PET-OMAD-S (machine-learned potential) gives Sc2SnN3 in Immm a Hill shear modulus of 95.15 GPa, an E_VRH of 239.2 GPa, an isotropic Poisson ratio (VRH) of 0.257, a polycrystalline longitudinal sound velocity of 7.119 km s⁻¹, a transverse sound velocity vt of the polycrystalline aggregate of 4.072 km s⁻¹ and an elastic-constant Debye temperature TD of 586.9 K. DFT (PBEsol) gives AlPTe3Se in P1 a Hill shear modulus of 12.28 GPa, an E_VRH of 30.93 GPa, an isotropic Poisson ratio (VRH) of 0.260, a polycrystalline longitudinal sound velocity of 2.792 km s⁻¹, a transverse sound velocity vt of the polycrystalline aggregate of 1.591 km s⁻¹ and an elastic-constant Debye temperature TD of 170.1 K. PET-OMAD-S (machine-learned potential) predicts that Ca3SnSe4 in Cmmm has a Hill shear modulus of 30.01 GPa, an E_VRH of 75.33 GPa, an isotropic Poisson ratio (VRH) of 0.255, a polycrystalline longitudinal sound velocity of 4.523 km s⁻¹, a transverse sound velocity vt of the polycrystalline aggregate of 2.593 km s⁻¹ and an elastic-constant Debye temperature TD of 290.2 K. PET-OMAD-S (machine-learned potential) gives Na2Ag2SeTe in P-6m2 a Hill shear modulus of 13.64 GPa, an E_VRH of 36.11 GPa, a c11 of 94.74 GPa, a c12 of 57.58 GPa, a c13 of 20.08 GPa and a c33 of 22.99 GPa.